DFT results

r2SCAN+rVV10 gives orthorhombic antipolar HfO$_2$ (space group No. 61, Pbca) containing gadolinium on 6.25% of its cation sites and charge-balancing oxygen vacancies on 1.56% of its O sites (polar-phase (001) in-plane lattice, ε$_∥$ = -2%, this phase in its lowest-energy epitaxial orientation, single quasirandom Hf$_{30}$Gd$_2$O$_{63}$ supercell) a mean Bader net atomic charge on gadolinium of 2.21 e, a mean Bader net atomic charge on hafnium of 2.72 e and a mean Bader net atomic charge on oxygen of -1.37 e.